Simulation summary

Formula & Space group & System & Functional & Remark & Result \\
\hline
the gas-phase protolysis Ru(NH2)2F3 + NH3 → Ru(NH2)3F2 + HF & - & - & transition-state theory with Eckart tunneling on PW6B95-D3(BJ)//ωB97X-D3(BJ) & the same calculation in ωB97M-V missed its lab check on rates & log₁₀[k∞(100 °C)/(cm³ molec⁻¹ s⁻¹)] -15.3; log₁₀[k∞(200 °C)/(cm³ molec⁻¹ s⁻¹)] -14.9; log₁₀[k∞(300 °C)/(cm³ molec⁻¹ s⁻¹)] -14.6; log₁₀[k∞(400 °C)/(cm³ molec⁻¹ s⁻¹)] -14.4 \\
bare Si(111)-2×2 with adatoms & - & band of the bend of SiH bonded to four Si (2 modes per cell) at the reacting site after the step SnH4(g) → SnH3* + H* (at an adatom and the nearest rest atom (bare Si and bare Si)), simulation cell of 1.5 nm² & r2SCAN+rVV10 & not checked against measurements; the product may have lower forms & per-cell infrared absorption intensity for light polarized normal to the surface 0.0 km/mol \\
clean GaAs(110) & - & surface Ga atom (bonded to 2 As, and to F of the adsorbate; 0.3 Å below the adsorbate-free surface's top heavy atom) beside reacted NF3 (split into FN (on As and Ga) and 2 × F (on Ga)), surface coverage 0.74 nm⁻² & HSE06 ΔSCF on r2SCAN+rVV10 geometries & its lab check passed, but had no case like this; other products may be lower & Ga 2p3/2 CLS relative to the substrate component 0.47 eV \\
A-La2O3 & - & Cr-for-La substitution, M_tot = 1 μ_B at q = +2, M_tot = 2 μ_B at q = +1 & DD-r2SCAN & the host also self-traps holes; such barriers missed their lab check, and real ones can be far lower & Marcus barrier height for hole trapping at the defect with charge +1 0.01 eV \\
aminated monoclinic HfO2(001) with surface densities of 3.8 bridging NH2/nm² and 3.8 bridging OH/nm² & - & band of the bend of NH bonded to two Hf and Si (the higher in wavenumber of 2 such; one mode per cell) at the reacting site after the step N-H* + SiMe3(NMe2) → N-SiMe3* + HNMe2, simulation cell of 1.1 nm² & rev-vdW-DF2 & not checked against measurements; the product may have lower forms & per-cell infrared absorption intensity for light polarized normal to the surface 27 km/mol \\
molybdenite (MoS2) & P6_3/mmc & S-site vacancy, M_tot = 0 μ_B at q = 0, M_tot = 1 μ_B at q = -1 & DD-r2SCAN & may be a broken-symmetry spin state; such values missed their lab check & E(q = 0, Req of q = -1) − E(q = 0, Req of q = 0) 0.08 eV; Huang-Rhys parameter for charge state 0, from the relaxed geometry of charge state -1 3.9; effective phonon energy at charge 0, 0/-1 configuration coordinate 21 meV; E(q = -1, Req of q = 0) − E(q = -1, Req of q = -1) 0.09 eV; Huang-Rhys parameter for charge state -1, from the relaxed geometry of charge state 0 4.0; effective phonon energy at charge -1, 0/-1 configuration coordinate 21 meV \\
initially unpassivated AlN(10-10) with chlorine adsorbed to an areal density of 8.6 atoms/nm² & - & reaction 1/2 Cl2(g) → Cl(surface), cell area 0.93 nm² & RPBE//r2SCAN+rVV10 & not checked against measurements; a rebuilt layer, which a real surface needn't reach & integral reaction energy at this coverage, averaged from zero coverage -1.46 eV; mean ΔE_rxn from 6.5 nm⁻² up to this coverage -0.18 eV \\
NiSi2 & Fm-3m & Cu-for-Ni substitution, chemical potentials bounded by the elemental phases or spontaneous vacancy formation, competing compounds not considered & PBEsol on r2SCAN geometries & not checked against measurements & dissolution energy of Cu from bulk Cu (Ni-rich) 1.90 eV; dissolution energy of Cu from bulk Cu (Si-rich) 0.55 eV \\